Calculated properties

Formula  Space group  Case  Functional  Remark  Result
barium nickel trioxide  P63mc  Se_{Ni} defect, 1 of 6 replaced  DFT-PBEsol  -  calculated widest gap near the Fermi level 0.342 eV; calculated gap between filled and empty levels 0.342 eV
ordered In0.25Ga0.75N  I-42m  neutral F_{i} defect, 32 atoms per supercell, pure elements as reference  DFT-HSE06  doubtful: it includes the strain energy of another functional's geometry  formation energy 1.66 eV
Ba5SrS6  C2/m  -  DFT-HSE06  -  hole mass (harmonic mean over directions) 0.577 m_e
Y2SSe2  Cmcm  Sb_{S} defect, 1 of 6 replaced  DFT-PBEsol  -  calculated gap between filled and empty levels 0.000 eV